Relaxed structures from a DFT study of interstitial H near the interface of amorphous Y2O3 on amorphous SiO2

They can include metastable forms and reference structures, such as a clean host or a free molecule. Learned potentials proposed many of the starting structures, and made any amorphous part.

A periodic cell (HO130Si35Y40, charge -1), relaxed in r2SCAN:
206
Lattice="11 0 0 0 11 0 0 0 24.2653" pbc="T T T"
Si 1.169 5.913 0.142
Y 7.258 9.712 0.44
Si 4.307 0.989 0.488
O 10.7 5.315 0.504
O 10.446 2.303 0.563
Y 9.031 6.8 0.569
O 6.921 7.581 0.616
O 1.2 7.455 0.672
O 5.785 0.473 0.793
O 8.67 0.362 0.984
O 2.295 5.172 1.052
O 5.506 4.682 1.221
Y 5.093 6.789 1.22
O 9.018 8.727 1.497
O 3.38 1.592 1.702
O 7.976 3.229 1.71
O 0.911 10.984 1.747
O 3.704 8.424 1.776
Y 3.751 3.787 2.084
Y 10.149 4.024 2.32
O 6.535 9.732 2.524
Y 7.01 1.143 2.596
O 8.704 6.06 2.595
Y 2.016 7.006 2.811
Y 10.158 10.142 2.813
O 5.578 2.791 3.077
Y 6.962 4.557 3.233
Y 7.507 7.96 3.22
O 5.848 6.531 3.328
Y 1.872 1.07 3.388
O 0.48 2.805 3.53
O 0.479 8.393 3.581
O 3.309 5.211 3.675
O 0.466 5.557 3.694
O 8.675 0.626 3.866
Y 4.626 9.502 3.875
O 0.284 0.15 4.511
O 5.895 0.419 4.486
O 8.87 3.903 4.466
O 3.178 7.92 4.537
O 8.952 8.901 4.533
Y 10.148 6.961 4.721
O 2.955 2.525 4.824
O 3.048 10.74 4.78
Y 9.975 1.964 5.048
Y 1.694 4.298 5.072
Y 5.08 2.343 5.173
Y 4.545 6.295 5.236
O 6.236 8.513 5.245
Y 1.461 9.289 5.307
O 6.038 4.404 5.356
Y 7.542 10.47 5.456
O 8.723 6.468 6.381
O 0.55 7.339 6.425
O 8.197 1.886 6.532
O 0.545 2.802 6.511
Y 7.925 4.412 6.52
O 3.054 5.329 6.551
Y 2.277 1.27 6.814
O 0.924 10.573 6.984
O 4.473 1.668 7.144
Y 6.782 7.837 7.406
O 4.246 8.108 7.39
O 6.718 10.386 7.566
Y 2.392 6.944 7.893
O 6.6 5.717 8.007
Y 10.091 6.674 8.199
O 8.843 8.694 8.396
H 2.822 10.953 8.427
Y 7.634 1.185 8.512
O 9.152 4.45 8.454
Y 4.666 10.037 8.528
Y 10.741 10.021 8.54
Y 0.003 3.154 8.615
O 0.89 5.249 8.699
O 2.201 2.319 8.937
Y 4.402 2.901 8.865
O 9.841 1.166 9.088
O 0.657 8.113 9.051
O 6.617 2.911 9.51
O 5.994 8.441 9.551
Y 7.371 4.946 9.838
O 4.798 1.012 9.883
O 2.857 6.875 10.217
O 8.785 6.777 10.322
Y 7.853 8.958 10.413
O 3.41 9.563 10.436
O 0.769 10.597 10.408
O 7.772 0.135 10.57
Y 1.754 5.07 10.643
Y 2.674 0.683 10.673
O 3.741 4.027 10.737
O 0.209 3.339 10.951
Y 1.445 8.525 11.022
Y 9.942 0.731 11.238
O 5.674 5.79 11.193
Y 4.644 7.842 11.212
O 0.155 6.443 11.502
Y 6.199 1.532 11.572
O 9.835 9.407 11.605
Si 9.568 6.324 11.676
Si 4.764 4.622 11.876
O 8.892 4.84 11.891
O 8.352 2.26 12.153
O 0.961 1.396 12.421
O 6.45 8.926 12.439
O 4.148 0.836 12.519
Si 0.585 2.937 12.491
O 5.667 3.455 12.45
Si 8.829 3.566 12.943
O 1.728 4.026 12.945
O 9.06 7.281 12.92
O 3.094 8.276 12.854
O 3.758 5.458 12.96
Si 9.623 8.804 13.083
O 10.33 3.256 13.47
O 6.255 0.197 13.841
O 0.092 8.713 13.767
Si 6.924 9.664 13.796
O 8.572 9.796 13.821
Si 2.428 5.192 13.852
Si 4.582 0.42 13.988
O 1.339 6.393 14.049
O 7.974 4.076 14.196
Si 3.488 8.549 14.377
O 4.103 10.012 14.574
Si 0.875 7.749 14.826
O 4.519 7.44 14.99
O 4.103 1.493 15.108
O 6.897 6.294 15.234
O 6.629 8.898 15.198
O 2.179 8.512 15.341
O 2.728 4.738 15.363
Si 7.413 4.798 15.504
Si 5.965 7.516 15.718
O 6.162 3.939 16.044
O 0.099 4.257 15.978
O 10.928 7.542 16.108
O 1.965 2.565 16.438
Si 1.662 4.14 16.423
Si 3.346 1.74 16.514
O 8.606 4.828 16.616
O 9.4 2.32 16.869
Si 9.86 3.866 16.954
O 2.865 0.395 17.262
O 6.882 1.703 17.31
Si 5.915 3.026 17.34
O 4.363 2.632 17.397
O 5.833 7.478 17.353
Si 10.56 7.918 17.634
O 9.056 8.505 17.647
O 1.774 4.942 17.834
Si 8.394 1.602 17.92
O 4.167 9.334 17.978
O 6.779 9.758 18.113
O 8.943 0.11 18.15
Si 5.582 8.707 18.392
O 0.494 9.002 18.397
O 10.404 4.058 18.479
O 10.688 6.573 18.484
Si 8.329 9.667 18.502
Si 3.433 10.646 18.561
O 6.304 3.877 18.666
Si 0.483 5.212 18.809
O 4.473 0.663 19.261
O 8.355 2.385 19.345
O 2.368 10.174 19.679
Si 7.123 3.265 19.931
Si 1.045 9.278 19.905
O 5.586 8.495 20.003
O 8.473 9.311 20.08
O 0.957 5.267 20.331
Si 4.947 1.181 20.714
O 6.122 2.283 20.718
O 1.263 7.884 20.716
O 0 10.161 20.78
O 7.633 4.447 20.88
O 3.285 6.28 21.047
Si 1.687 6.393 21.239
O 8.351 6.95 21.306
O 3.696 1.88 21.448
O 5.567 10.877 21.409
Si 8.29 8.549 21.474
Si 5.443 9.257 21.461
O 5.859 6.226 21.737
Si 7.399 5.732 21.837
Si 4.337 5.937 22.237
O 6.91 8.972 22.236
O 4.194 8.835 22.283
O 4.313 4.308 22.39
Si 10.674 10.096 22.377
O 9.446 8.99 22.552
Si 3.588 2.898 22.72
O 1.282 6.079 22.761
O 10.177 0.514 23.009
O 1.013 9.828 23.175
O 8.097 2.057 23.292
O 7.805 5.343 23.341
O 2.161 2.832 23.367
O 3.951 6.66 23.606
O 4.694 2.352 23.85
Y 2.812 8.797 23.996
O 3.329 10.994 23.987
Y 6.815 3.503 24.143
Y 1.216 0.993 24.182
Si 9.269 1.427 24.155

A periodic cell (HO130Si35Y40, charge -1), relaxed in r2SCAN:
206
Lattice="11 0 0 0 11 0 0 0 24.2653" pbc="T T T"
Y 1.24 0.949 0.003
Si 1.26 5.862 0.175
Y 9.085 6.672 0.429
O 10.427 2.278 0.526
O 10.798 5.245 0.507
Y 7.334 9.62 0.456
Si 4.294 0.864 0.6
O 6.984 7.518 0.594
O 1.293 7.408 0.704
O 5.702 0.257 1.043
O 8.754 0.251 0.997
O 2.419 5.138 1.044
O 5.516 4.541 1.226
Y 5.163 6.661 1.168
O 9.184 8.559 1.462
O 3.288 1.554 1.704
O 7.956 3.042 1.653
O 3.856 8.366 1.678
O 0.824 0.063 1.891
Y 3.761 3.708 2.157
Y 10.082 3.936 2.275
O 8.64 5.812 2.332
Y 7.184 1.056 2.647
O 6.872 9.614 2.569
Y 2.129 7.079 2.823
Y 10.19 9.972 2.796
O 5.581 2.626 3.09
Y 6.941 4.404 3.192
Y 7.682 7.722 3.177
O 5.917 6.444 3.291
Y 1.889 1.049 3.484
O 0.483 2.819 3.551
O 3.341 5.221 3.667
O 0.814 8.646 3.747
Y 4.866 9.438 3.655
O 0.541 5.744 3.754
O 8.918 0.484 3.945
O 8.798 3.74 4.296
O 6.112 0.311 4.476
O 3.436 7.923 4.452
O 9.08 8.769 4.47
O 3.373 10.775 4.476
O 2.99 2.57 4.81
Y 1.68 4.351 5.024
Y 10.502 7.22 4.966
Y 9.971 2.032 5.118
Y 5.126 2.135 5.183
Y 4.603 6.196 5.216
O 6.348 8.414 5.221
O 0.679 0.352 5.311
O 6.005 4.287 5.34
Y 2.079 9.342 5.497
Y 7.649 10.261 5.486
O 9.261 6.082 6.291
O 8.163 2.075 6.497
O 0.487 3.04 6.516
Y 7.928 4.401 6.51
O 2.942 5.473 6.53
O 0.687 7.94 6.649
Y 2.135 1.479 6.755
O 4.319 1.57 7.171
O 4.085 8.259 7.321
Y 6.41 7.969 7.478
O 6.602 10.521 7.485
O 2.184 10.441 7.553
O 6.607 5.816 7.888
Y 2.314 7.039 8.003
O 8.542 8.47 8.066
Y 9.893 6.684 8.313
Y 0.072 10.005 8.28
Y 7.623 1.27 8.44
Y 4.377 10.303 8.423
Y 10.947 3.305 8.648
O 9.034 4.512 8.589
Y 4.275 2.958 8.839
O 0.847 5.389 8.762
O 9.846 1.397 8.888
O 2.102 2.257 8.908
O 0.434 8.159 9.202
O 6.481 2.983 9.325
O 5.838 8.736 9.504
H 9.447 10.212 9.505
Y 7.23 4.989 9.828
O 4.584 1.146 9.924
Y 7.891 9.108 10.181
O 2.732 7.066 10.278
O 0.742 10.698 10.265
O 8.623 6.887 10.361
O 3.247 9.774 10.371
O 7.588 0.28 10.504
O 3.594 4.181 10.64
Y 2.539 0.85 10.831
Y 1.621 5.27 10.754
O 0.188 3.477 10.942
Y 9.838 0.67 10.977
O 5.495 6.002 11.072
Y 1.266 8.679 11.101
Y 4.566 8.109 11.176
Y 6.111 1.585 11.543
O 10.978 6.547 11.576
Si 4.653 4.784 11.748
Si 9.387 6.425 11.727
O 9.822 9.432 11.71
O 8.731 4.923 11.882
O 8.272 2.317 12.039
O 5.657 3.632 12.18
O 0.829 1.448 12.372
O 6.353 9.065 12.415
Si 0.468 2.995 12.472
O 4.076 0.947 12.598
O 2.993 8.442 12.845
Si 8.707 3.6 12.877
O 3.674 5.479 12.938
O 1.652 4.024 12.993
O 8.893 7.34 12.998
Si 9.512 8.845 13.167
O 10.21 3.343 13.429
Si 6.841 9.734 13.795
O 6.186 0.274 13.899
Si 2.38 5.192 13.871
O 10.946 8.696 13.918
O 8.477 9.871 13.871
O 1.324 6.423 14.047
Si 4.529 0.494 14.055
O 7.819 4.023 14.146
Si 3.404 8.63 14.379
O 4.029 10.084 14.626
O 4.43 7.479 14.933
Si 0.825 7.733 14.881
O 4.061 1.563 15.184
O 6.795 6.272 15.172
O 6.545 8.904 15.166
O 2.695 4.755 15.387
O 2.111 8.556 15.358
Si 7.332 4.785 15.46
Si 5.884 7.514 15.652
O 0.075 4.249 15.956
O 6.104 3.936 16.069
O 10.984 7.396 16.211
Si 1.623 4.177 16.454
O 8.568 4.821 16.53
Si 3.319 1.779 16.601
O 1.945 2.611 16.553
O 9.371 2.31 16.826
Si 9.816 3.862 16.904
O 2.838 0.418 17.32
O 6.865 1.683 17.3
O 5.782 7.451 17.292
Si 5.91 3.015 17.365
O 4.357 2.639 17.493
O 9.081 8.489 17.625
Si 10.565 7.864 17.694
Si 8.39 1.562 17.878
O 1.69 5.007 17.852
O 4.168 9.333 17.944
O 8.944 0.071 18.107
O 6.789 9.711 18.084
Si 5.575 8.674 18.34
O 10.333 4.057 18.443
O 0.531 8.934 18.438
Si 8.336 9.632 18.483
O 10.589 6.567 18.626
Si 3.445 10.626 18.574
O 6.362 3.855 18.678
Si 0.401 5.196 18.849
O 4.513 0.618 19.27
O 8.383 2.299 19.325
O 2.406 10.127 19.704
Si 7.183 3.206 19.919
O 5.596 8.435 19.947
Si 1.113 9.191 19.936
O 8.486 9.26 20.065
O 0.901 5.19 20.372
Si 5.011 1.123 20.716
O 6.163 2.253 20.723
O 1.394 7.792 20.721
O 7.764 4.371 20.847
O 0.061 10.04 20.836
O 3.313 6.025 21.029
Si 1.732 6.278 21.244
O 8.408 6.891 21.33
Si 5.458 9.197 21.403
O 5.653 10.815 21.382
O 3.76 1.789 21.483
Si 8.3 8.496 21.462
O 5.903 6.089 21.614
Si 7.449 5.646 21.788
Si 4.413 5.785 22.198
O 4.159 8.811 22.163
O 6.896 8.861 22.206
Si 10.701 10.028 22.423
O 4.459 4.168 22.501
O 9.424 8.965 22.57
Si 3.673 2.766 22.782
O 1.359 6.054 22.791
O 10.225 0.471 23.009
O 8.044 1.871 23.301
O 7.795 5.24 23.304
O 1.003 9.749 23.28
O 2.236 2.743 23.406
O 4.074 6.602 23.522
O 4.765 2.152 23.896
Y 2.88 8.701 23.922
Si 9.28 1.343 24.148
Y 6.802 3.392 24.107
O 3.321 10.885 24.066

A periodic cell (HO130Si35Y40, charge +1), relaxed in r2SCAN:
206
Lattice="11 0 0 0 11 0 0 0 24.2653" pbc="T T T"
Si 1.253 5.931 0.184
Y 9.075 6.652 0.351
Y 7.304 9.597 0.43
O 10.373 2.277 0.483
O 10.818 5.247 0.502
Si 4.255 0.825 0.641
O 6.958 7.515 0.648
O 1.24 7.464 0.753
O 8.742 0.222 0.991
O 5.615 0.142 1.13
O 2.443 5.249 1.052
O 5.514 4.538 1.21
Y 5.118 6.652 1.155
O 9.181 8.527 1.399
O 7.94 3.02 1.66
O 3.845 8.392 1.663
O 3.277 1.515 1.771
O 0.779 0.09 1.876
Y 3.733 3.704 2.061
Y 10.049 3.907 2.193
O 8.629 5.764 2.243
Y 7.149 1.058 2.617
O 6.955 9.624 2.615
Y 10.117 9.976 2.674
Y 2.106 7.123 2.84
O 5.544 2.635 3.088
Y 7.71 7.671 3.124
Y 6.92 4.395 3.172
O 5.929 6.423 3.277
Y 1.889 1.011 3.462
O 0.467 2.815 3.542
Y 4.867 9.462 3.543
O 3.329 5.152 3.652
O 8.92 0.529 3.933
O 0.565 5.838 3.85
O 0.863 8.791 3.893
O 8.791 3.863 4.335
O 3.532 7.883 4.397
O 9.103 8.791 4.417
O 6.076 0.335 4.456
O 3.329 10.732 4.501
O 2.924 2.498 4.888
Y 1.669 4.339 5.021
Y 9.875 2.146 5.1
Y 10.535 7.305 5.055
H 0.163 10.458 5.117
Y 5.084 2.149 5.177
Y 4.612 6.119 5.167
O 6.354 8.398 5.22
O 0.503 0.315 5.421
O 6.003 4.276 5.361
Y 7.623 10.232 5.387
Y 2.341 9.178 5.649
O 9.189 6.297 6.425
O 0.458 2.993 6.535
Y 7.923 4.513 6.54
O 2.942 5.461 6.528
O 8.21 2.194 6.576
O 0.76 7.942 6.728
Y 2.143 1.48 6.823
O 4.323 1.542 7.208
O 4.045 8.283 7.277
Y 6.291 8.024 7.441
O 6.628 10.444 7.447
O 2.182 10.447 7.583
O 6.605 5.896 7.928
Y 2.321 6.959 8.085
Y 7.639 1.214 8.408
Y 9.947 6.744 8.437
O 8.984 8.9 8.395
Y 0.067 9.979 8.38
Y 4.343 10.341 8.489
O 9.039 4.518 8.615
Y 10.891 3.255 8.66
O 0.829 5.332 8.783
O 9.881 1.157 8.938
O 2.099 2.237 8.941
Y 4.295 2.933 8.881
O 6.504 2.938 9.328
O 0.574 8.122 9.262
O 5.8 8.738 9.505
Y 7.215 4.97 9.851
O 4.591 1.111 9.957
O 2.757 6.994 10.35
Y 7.796 9.101 10.289
O 8.565 6.882 10.364
O 3.229 9.757 10.393
O 0.696 10.668 10.39
O 7.706 0.262 10.48
O 3.592 4.158 10.661
Y 1.602 5.209 10.788
Y 2.533 0.83 10.903
O 0.153 3.385 10.973
Y 9.869 0.762 11.126
O 5.495 5.991 11.087
Y 4.556 8.075 11.217
Y 1.294 8.638 11.191
O 10.934 6.511 11.527
Y 6.142 1.57 11.558
O 9.725 9.469 11.618
Si 9.349 6.412 11.725
Si 4.655 4.769 11.764
O 8.694 4.915 11.894
O 8.287 2.307 12.086
O 5.686 3.614 12.139
O 6.403 9.094 12.384
O 0.822 1.447 12.472
Si 0.461 2.998 12.538
O 4.095 0.956 12.604
Si 8.688 3.612 12.922
O 3.03 8.463 12.857
O 1.641 4.05 13
O 3.695 5.453 12.967
O 8.89 7.367 12.974
Si 9.514 8.871 13.103
O 10.196 3.377 13.468
O 0.012 8.717 13.734
Si 6.871 9.749 13.791
O 6.212 0.286 13.873
Si 2.383 5.214 13.894
O 8.513 9.893 13.855
O 1.335 6.461 14.001
Si 4.554 0.513 14.067
O 7.785 4.028 14.17
Si 3.418 8.656 14.401
O 4.058 10.103 14.636
Si 0.817 7.782 14.818
O 4.43 7.498 14.947
O 6.56 8.91 15.141
O 4.099 1.589 15.182
O 6.795 6.293 15.166
O 2.092 8.598 15.331
O 2.663 4.802 15.415
Si 7.312 4.805 15.489
Si 5.89 7.53 15.661
O 0.058 4.28 15.995
O 6.071 3.974 16.088
O 10.9 7.514 16.106
O 1.934 2.601 16.476
Si 1.608 4.169 16.475
O 8.55 4.844 16.547
Si 3.317 1.792 16.586
O 9.344 2.332 16.832
Si 9.792 3.881 16.935
O 2.846 0.427 17.296
O 6.836 1.7 17.282
O 5.776 7.477 17.293
Si 5.882 3.033 17.372
O 4.325 2.666 17.494
Si 10.542 7.893 17.64
O 9.041 8.479 17.647
Si 8.36 1.563 17.867
O 1.7 4.932 17.907
O 4.142 9.346 17.973
O 8.924 0.071 18.071
O 6.758 9.737 18.086
Si 5.555 8.692 18.349
O 0.51 8.952 18.398
O 10.296 4.063 18.479
O 10.631 6.565 18.518
Si 8.307 9.647 18.48
Si 3.421 10.655 18.576
O 6.34 3.856 18.692
Si 0.389 5.19 18.858
O 4.467 0.657 19.295
O 8.34 2.264 19.332
O 2.356 10.178 19.688
Si 7.16 3.195 19.924
Si 1.089 9.205 19.897
O 5.588 8.436 19.954
O 8.439 9.3 20.073
O 0.833 5.235 20.4
Si 4.986 1.136 20.741
O 1.424 7.812 20.676
O 6.123 2.281 20.758
O 7.775 4.355 20.843
O 0.018 10.014 20.815
O 3.281 5.958 21.043
Si 1.715 6.307 21.238
O 8.38 6.901 21.298
Si 8.261 8.505 21.448
Si 5.434 9.208 21.399
O 5.65 10.823 21.381
O 3.746 1.775 21.561
O 5.882 6.061 21.569
Si 7.434 5.645 21.744
O 4.12 8.844 22.147
Si 4.409 5.763 22.189
O 6.861 8.848 22.224
Si 10.661 10.016 22.396
O 4.491 4.155 22.572
O 9.384 8.958 22.57
Si 3.691 2.757 22.848
O 1.353 6.175 22.808
O 10.182 0.467 22.98
O 7.959 1.814 23.324
O 7.774 5.258 23.274
O 0.962 9.758 23.267
O 2.275 2.773 23.534
O 4.089 6.621 23.494
Y 2.844 8.708 23.884
O 4.773 2.124 23.978
Si 9.237 1.315 24.12
Y 6.787 3.415 24.07
O 3.264 10.894 24.078
Y 1.197 0.95 24.227

A periodic cell (HO130Si35Y40, net moment 1 μB), relaxed in r2SCAN:
206
Lattice="11 0 0 0 11 0 0 0 24.2653" pbc="T T T"
Si 1.265 5.882 0.171
Y 9.099 6.685 0.442
Y 7.336 9.628 0.449
O 10.809 5.249 0.512
Si 4.319 0.878 0.58
O 10.447 2.278 0.55
O 6.989 7.522 0.644
O 1.28 7.423 0.715
O 5.735 0.276 0.996
O 8.757 0.257 0.998
O 2.426 5.172 1.058
O 5.543 4.555 1.238
Y 5.157 6.668 1.177
O 9.176 8.58 1.456
O 3.337 1.552 1.716
O 7.979 3.067 1.699
O 3.842 8.36 1.719
O 0.854 0.043 1.877
Y 3.78 3.717 2.122
Y 10.12 3.959 2.284
O 8.677 5.837 2.375
Y 7.158 1.06 2.632
O 6.839 9.634 2.582
Y 2.123 7.044 2.826
Y 10.19 9.983 2.775
O 5.587 2.653 3.117
Y 6.965 4.414 3.223
Y 7.66 7.738 3.157
O 5.912 6.432 3.313
Y 1.92 1.045 3.454
O 0.5 2.805 3.556
O 3.345 5.182 3.686
O 0.755 8.581 3.725
Y 4.838 9.416 3.698
O 0.533 5.679 3.758
O 8.902 0.51 3.909
O 8.835 3.814 4.405
O 9.07 8.777 4.449
O 6.098 0.329 4.489
O 3.395 7.895 4.497
O 3.338 10.735 4.505
O 2.983 2.532 4.86
Y 10.435 7.149 4.92
Y 1.704 4.327 5.047
Y 10.003 2.006 5.085
O 0.687 0.335 5.232
Y 5.118 2.145 5.195
Y 4.609 6.181 5.225
O 6.343 8.393 5.249
O 6.031 4.276 5.398
Y 1.957 9.315 5.449
Y 7.671 10.266 5.439
O 9.083 6.307 6.394
O 8.194 2.044 6.531
Y 7.961 4.467 6.535
O 0.483 2.982 6.551
O 2.987 5.409 6.564
O 0.688 7.757 6.598
Y 2.129 1.412 6.734
H 9.205 0.475 6.778
O 4.313 1.482 7.185
O 4.179 8.176 7.383
Y 6.411 7.994 7.485
O 2.1 10.359 7.529
O 6.567 10.427 7.476
O 6.646 5.843 7.958
Y 2.341 7.001 7.987
Y 9.975 6.742 8.357
O 8.905 8.864 8.406
Y 10.981 10.042 8.352
Y 4.336 10.266 8.405
Y 7.629 1.122 8.454
O 9.073 4.475 8.573
Y 10.938 3.237 8.666
Y 4.29 2.885 8.839
O 0.839 5.333 8.763
O 2.11 2.182 8.933
O 9.867 1.188 9.016
O 0.553 8.159 9.172
O 6.521 2.89 9.326
O 5.854 8.72 9.546
Y 7.255 4.93 9.833
O 4.612 1.075 9.932
O 8.627 6.841 10.34
O 2.758 7.001 10.296
Y 7.811 9.044 10.358
O 3.227 9.733 10.359
O 0.688 10.67 10.356
O 7.721 0.216 10.524
O 3.624 4.134 10.639
Y 1.644 5.209 10.739
Y 2.549 0.805 10.855
O 0.183 3.397 10.97
O 5.527 5.969 11.071
Y 1.302 8.631 11.106
Y 9.88 0.749 11.165
Y 4.555 8.048 11.179
Y 6.139 1.561 11.536
O 10.992 6.513 11.529
O 9.781 9.45 11.637
Si 4.681 4.752 11.743
Si 9.405 6.389 11.704
O 8.752 4.894 11.889
O 8.292 2.298 12.093
O 5.698 3.599 12.155
O 6.399 9.052 12.412
O 0.858 1.441 12.455
Si 0.496 2.992 12.522
O 4.111 0.947 12.592
O 3.039 8.439 12.842
Si 8.72 3.598 12.919
O 3.712 5.459 12.934
O 8.918 7.346 12.947
O 1.668 4.045 12.989
Si 9.542 8.847 13.114
O 10.227 3.34 13.462
O 0.014 8.702 13.788
Si 6.879 9.732 13.798
O 8.523 9.868 13.846
O 6.227 0.272 13.871
Si 2.41 5.209 13.872
O 1.355 6.444 14.022
Si 4.568 0.501 14.052
O 7.827 4.041 14.167
Si 3.441 8.638 14.379
O 4.074 10.088 14.616
Si 0.848 7.766 14.837
O 4.46 7.489 14.941
O 4.112 1.569 15.179
O 6.828 6.295 15.183
O 6.58 8.913 15.166
O 2.128 8.584 15.331
O 2.712 4.777 15.386
Si 7.351 4.806 15.49
Si 5.912 7.528 15.67
O 0.095 4.268 15.968
O 6.114 3.968 16.09
O 10.953 7.492 16.142
O 1.967 2.604 16.495
Si 1.647 4.173 16.451
O 8.592 4.839 16.546
Si 3.345 1.784 16.588
O 9.383 2.326 16.834
Si 9.838 3.875 16.921
O 2.866 0.424 17.306
O 6.875 1.707 17.304
O 5.8 7.471 17.304
Si 5.916 3.036 17.38
O 4.362 2.658 17.488
O 9.081 8.5 17.642
Si 10.575 7.898 17.662
Si 8.398 1.581 17.888
O 1.735 4.977 17.86
O 4.174 9.341 17.961
O 8.949 0.088 18.11
O 6.793 9.731 18.093
Si 5.584 8.691 18.359
O 0.537 8.96 18.422
O 10.36 4.063 18.456
O 10.645 6.571 18.546
Si 8.34 9.652 18.494
Si 3.453 10.644 18.577
O 6.358 3.869 18.699
Si 0.437 5.203 18.839
O 4.517 0.638 19.277
O 8.388 2.321 19.333
O 2.401 10.159 19.7
Si 7.185 3.219 19.937
Si 1.11 9.218 19.924
O 5.606 8.451 19.964
O 8.481 9.289 20.079
O 0.911 5.226 20.367
Si 5.011 1.139 20.728
O 6.17 2.261 20.741
O 1.395 7.82 20.711
O 0.054 10.059 20.828
O 7.761 4.384 20.87
O 3.321 6.061 21.035
Si 1.739 6.312 21.242
O 8.412 6.911 21.328
Si 5.461 9.21 21.421
O 5.645 10.828 21.399
O 3.761 1.811 21.494
Si 8.304 8.515 21.469
O 5.91 6.119 21.635
Si 7.456 5.669 21.798
Si 4.417 5.814 22.205
O 4.167 8.816 22.186
O 6.903 8.878 22.227
Si 10.707 10.041 22.417
O 4.462 4.197 22.503
O 9.431 8.979 22.577
Si 3.683 2.794 22.787
O 1.364 6.083 22.791
O 10.237 0.484 23.016
O 8.071 1.904 23.32
O 7.809 5.273 23.318
O 1.015 9.761 23.265
O 2.256 2.766 23.441
O 4.072 6.618 23.538
O 4.782 2.185 23.9
Y 2.878 8.717 23.938
Y 6.831 3.418 24.117
O 3.334 10.902 24.059
Si 9.298 1.352 24.16
Y 1.252 0.954 24.252
